Within hybrid DFT (HSE06), D024 TiPd3 [P6_3/mmc] is found to have a D(E) averaged from about 0.4 eV below to about 0.4 eV above EF of 0.265 states/eV per atom.
Within hybrid DFT (HSE06), an Ag_Cu center in RhCu2Al4 [Cmmm] (1/8 substitution) is found to have a D(E) averaged from about 0.4 eV below to about 0.4 eV above EF of 0.187 states/eV per atom.